First-principles data

r2SCAN gives rock-salt YN (space group Fm-3m) (sheared by +2.25% between the [001] and [110] axes) a strain-induced change in total energy of 3.049 meV/atom and a shearing stress (τ) of 2.960 GPa.